First-principles data

AuCu₂Te₆ [P-31m] | PBEsol | B0 77 GPa